Computed values

Compound  Symmetry  System  Method  Remark  Result  lab value
Rh3Sn  Pm-3m  Sb substituting for Sn, 1 in 8  optB88-vdW  -  mean density of states in a window of roughly ±0.4 eV centred on E_F 1.076 states/eV per atom  -
CoRhCaP2  I-4m2, #119  neutral antisite P on the Rh sublattice (P_{Rh}), 25-atom cell  PBEsol+DMFT  -  largest paramagnetic-state d-shell local moment at long times 0.547 Bohr magnetons; largest instantaneous d-electron local moment 1.429 Bohr magnetons  -
Fe3Sr2BaO9  P-3m1, #164  -  hybrid DFT (HSE06)  -  atomic volume 12 Å³/atom  -
Pd4AuIn3  P4/mmm  neutral In-on-Pd antisite (site 2 of 2), 32-atom cell, from the pure elements  DFT (PBEsol)  -  E_f 1.3 eV  -
GaIn3Te2Se2  P3m1, #156  -  DFT-LDA  -  computed energy separation between the highest filled and lowest empty states 0.122 eV  -
AlWNbC  P-3m1, #164  -  MS1  -  mean density of states in a window of roughly ±0.4 eV centred on E_F 0.408 states/eV per atom  -
Pt4CoFe3  P4/mmm, #123  -  DFT (PBEsol)  -  magnetization M 1.5 μ_B/atom  -
Ge2Si7C3  Cm, #8  -  r2SCAN-L  -  mean density of states in a window of roughly ±0.4 eV centred on E_F 0.097 states/eV per atom  -
Mo5V2  C2/m, #12  -  BEEF-vdW  -  mean density of states in a window of roughly ±0.2 eV centred on E_F 0.578 states/eV per atom  -
Al3ZnY4  P4/mmm, #123  -  hybrid DFT (HSE06)  -  mean density of states in a window of roughly ±0.2 eV centred on E_F 0.349 states/eV per atom  -
In8PdCa2  P4/mmm, #123  -  DFT (r2SCAN)  -  formation energy from the elements -0.4 eV/atom  -
Ti3Ge  Cmcm, #63  -  DFT (PBEsol)  -  K_0 134 GPa  -
ordered In0.8Ga0.2P  I-4m2, #119  -  hybrid DFT (HSE06)  -  computed smallest direct gap 1.487 eV  In0.8Ga0.2P (alloy, F-43m): band gap 1.54 eV (single crystal, 300 K, direct, absorption)
GaMg2Y3  C2/m, #12  -  DFT (PBEsol)  -  atomic volume 25 Å³/atom  -
Ca2Cu3NiAs4  P-4m2  -  DFT (r2SCAN)  -  lattice parameter a 4.170 angstrom; unit-cell edge length c 9.939 angstrom  -
La3Cu  P4/mmm  (110) surface, 7.7 Å film  optB88-vdW  doubtful  mean density of states in a window of roughly ±0.2 eV centred on E_F 1.442 states/eV per atom  -
Ni2PtTi2  P4/mbm, #127  (100) slab, 13.4 Å film  DFT (PBEsol)  -  WF 4.0 eV  -
Ir2La3Ca2  C2/m, #12  (110) slab, 11.2 Å film  vdW-DF2  -  WF 2.0 eV  -
MoTa2Ti6  P-3, #147  -  PET-OMat-S (machine-learned potential)  without LO-TO splitting  highest Γ-point phonon frequency 221 cm⁻¹  -
SnAgBaNaSe4  I-4, #82  substitutional Sr impurity at the Na site (Sr_{Na}), 1 in 4  MACE-MPA-0 (machine-learned potential)  -  energy of substitution -1.5 eV  -
RhNbBaO6  P312, #149  (11-20) slab, 7.9 Å film  SevenNet-0 (machine-learned potential)  -  specific surface energy 0.6 J/m^2  -
Hf3Cu4Si2  P-62m  -  DFT (r2SCAN)  -  formation energy from the elements -0.5 eV/atom  -
Nb2AlC MAX phase  P63/mmc  W substituting for Al, 1 in 8  hybrid DFT (HSE06)  doubtful  energy of substitution 2.3 eV  -
ordered GeS1.5Te0.5  -  two-dimensional crystal  hybrid DFT (HSE06)  -  WF 5.3 eV  -
Pd4CuSn  C2/m  neutral Pd vacancy (next to 2 Cu, 7 Pd and 3 Sn), 36-atom cell, from the pure elements  optB88-vdW  doubtful: it includes the strain energy of another functional's geometry  E_f 0.5 eV  -
SnCuZr  Pnma, #62  -  DFT (r2SCAN)  -  formation energy from the elements -0.4 eV/atom  -
WHfN2  P-6, #174  -  DFT-LDA  doubtful: it includes the strain energy of another functional's geometry  formation energy from the elements -1.6 eV/atom  -
AgTiHfMg  Cmm2, #35  -  DFT (PBEsol)  -  atomic volume 19 Å³/atom  -
Ru2CsP2  I4/mmm, #139  -  hybrid DFT (HSE06)  -  computed bandgap energy 0.0 eV  -
BaLaFeO4  I4mm  (100) surface, 7.5 Å film  HISS  doubtful: this k-mesh is coarse for a metal  E_vac − E_CBM 1.7 eV  -
SnGa2AuSr  Imm2, #44  (100) slab, 8.7 Å film  DFT (r2SCAN)  -  specific surface energy 0.7 J/m^2  -
Al2CoY  -  (001)-oriented film, about 14 Å thick, with Si for the outermost Al  hybrid DFT (HSE06)  -  mean density of states in a window of roughly ±0.2 eV centred on E_F 0.444 states/eV per atom  -